## Al4Ni3 (space group Ia-3d)
rev-vdW-DF2 results
ΔH_f(298 K), harmonic approximation: -0.632 eV atom⁻¹

## O vacancy that has trapped two H in amorphous In–Ga oxide of composition In:Ga = 3:1, E_F = E_C, with ½O2 and ½H2 as reference states
HISS results
remark: a learned potential made the glass; not checked against measurements
SD of E_form over sites (charge state +2): 0.54 eV
SD of E_form over sites (charge state 0): 0.29 eV